First-principles data

[rev-vdW-DF2] NbSe5 (space group C2/m): calculated density = 6.00 g/cm³, signed distance to the hull of all other phases (positive above) = 55 meV/atom, DOS at the Fermi level = 0.33 per eV per atom
[r2SCAN meta-GGA] FeRh6B3 (space group Cm), (100) surface: surface energy = 2.07 J/m2
[HSE06 hybrid DFT] Ge2SiO6 (space group P4_2/mnm): calculated E_gap = 4.82 eV
[r2SCAN meta-GGA] Cu2GeTe2Se (space group Imm2) (remark: +1.22 eV on another face): energy of oxygen adsorption with the regularized-restored SCAN (r²SCAN) functional = 1.724 eV
[r2SCAN meta-GGA] (110) DyNi2P2 surface (space group I4/mmm): *COOH adsorption energy ΔE from r2SCAN = -2.03 eV, *HCOO adsorption energy ΔE from r2SCAN = -2.67 eV, r2SCAN adsorption energy difference (COOH minus HCOO) = 0.64 eV
[r²SCAN+rVV10] chalcopyrite ZnGeSb2: shear modulus μ = 32 GPa, E = 81 GPa
[RPBE] CeNi2GeN (space group Cmcm), (100) surface, slab: large: RPBE adsorption energy of CH3 = 0.71 eV
[r2SCAN meta-GGA] GaTi2F9 (space group P-3m1): B0 = 112 GPa
[r2SCAN meta-GGA] Zr2MnFe3 (space group R-3m), neutral Mn vacancy, Mn-rich: formation enthalpy = 2.90 eV
[r2SCAN meta-GGA] Li3Ba2TaN4 (space group C2/c): magnetic moment = 0.00 μB/atom
[r2SCAN meta-GGA] (130) HfTiN surface (space group Cmmm): surface energy = 2.32 J/m2
[r2SCAN meta-GGA] Hf14ZrReO32 (space group P1): calculated density = 9.85 g/cm³, atomisation energy per atom = 7.66 eV atom⁻¹